Calculated properties

crystal  symmetry  system  method  result
Ca2AlO4 (calcium aluminum oxide)  I4/mmm, no. 139  neutral missing oxygen atom (next to 2 Al), 35-atom supercell  mBEEF  near-Fermi-level density of states (DOS, window half-width ≈ 0.4 eV) 0.593 states/eV per atom
Au6In2Sn  C2/m  neutral In-on-Au antisite (next to 5 Au, 4 In and 1 Sn), 27-atom cell  DFT-HSE06  near-Fermi-level density of states (DOS, window half-width ≈ 0.4 eV) 0.283 states/eV per atom
Ti3WZn2  P4/mmm  -  r2SCAN+rVV10  near-Fermi-level density of states (DOS, window half-width ≈ 0.4 eV) 0.820 states/eV per atom
ordered Zn0.5Cd0.5As4  P-1, no. 2  -  revTPSS  near-Fermi-level density of states (DOS, window half-width ≈ 0.4 eV) 0.095 states/eV per atom
Mg4Cu2AuGe  C2/m  -  DFT-PBEsol  near-Fermi-level density of states (DOS, window half-width ≈ 0.4 eV) 0.285 states/eV per atom; alloy formation enthalpy from the R-3m parent compounds Mg4Au3Ge and Mg4Cu3Ge -14.50 meV atom⁻¹
BaCaTa2O6 (barium calcium tantalum oxide)  P4/mmm, no. 123  -  r2SCAN+rVV10  near-Fermi-level density of states (DOS, window half-width ≈ 0.4 eV) 0.242 states/eV per atom
Hf-Co-Al compound HfCoAl2  P4/mmm, no. 123  -  DFT-HSE06  near-Fermi-level density of states (DOS, window half-width ≈ 0.4 eV) 0.387 states/eV per atom; spin polarization near EF -23.50 %; max. atomic spin moment ms 1.314 μB
UPdSb2  P4/nmm  Si substituting for Sb (4-fold site), 1 in 16  DFT-r2SCAN  near-Fermi-level density of states (DOS, window half-width ≈ 0.4 eV) 0.820 states/eV per atom; spin polarization near EF -6.50 %; total spin magnetic moment of the cell 0.763 μB; max. atomic spin moment ms 2.357 μB
NbTe5 (niobium telluride)  Cmcm, no. 63  neutral niobium self-interstitial, 36-atom supercell  rVV10  near-Fermi-level density of states (DOS, window half-width ≈ 0.4 eV) 0.476 states/eV per atom
Pd2B (palladium boride)  Pnnm, no. 58  nickel atom occupying a palladium lattice site, with 25% nickel  HSE12s  near-Fermi-level density of states (DOS, window half-width ≈ 0.4 eV) 0.211 states/eV per atom
Sc3Ru2Ga  P4/mmm  -  rev-vdW-DF2  near-Fermi-level density of states (DOS, window half-width ≈ 0.4 eV) 0.504 states/eV per atom
SrCaAuSi3 (strontium calcium gold silicide)  Fmmm, no. 69  neutral missing calcium atom, 24-atom supercell  DFT-r2SCAN  near-Fermi-level density of states (DOS, window half-width ≈ 0.4 eV) 0.285 states/eV per atom
Mg6VFeO8  P4/mmm  neutral O vacancy (next to 1 Fe, 4 Mg and 1 V), 32-atom cell  DFT-PBEsol  near-Fermi-level density of states (DOS, window half-width ≈ 0.4 eV) 0.299 states/eV per atom; spin polarization near EF -8.83 %; total spin magnetic moment of the cell 12.56 μB; max. atomic spin moment ms 3.232 μB
ordered NbW0.5Mo0.5  P4/mmm, no. 123  neutral antisite molybdenum on the niobium sublattice, 32-atom supercell  DFT-HSE06  near-Fermi-level density of states (DOS, window half-width ≈ 0.4 eV) 0.557 states/eV per atom
Mo-Al compound MoAl5  P6_322, no. 182  palladium atom occupying an aluminum lattice site (site 3 of 3), substituted fraction x = 1/40  MS1  near-Fermi-level density of states (DOS, window half-width ≈ 0.4 eV) 0.235 states/eV per atom
Mg5PdZn2  Fmmm  neutral Mg vacancy (6-fold site), 32-atom cell  HISS  near-Fermi-level density of states (DOS, window half-width ≈ 0.4 eV) 0.284 states/eV per atom